SrZn intermetallic [Cmcm] was studied in hybrid DFT (HSE06), where its cell volume per atom equals 32.9 Å³ per atom.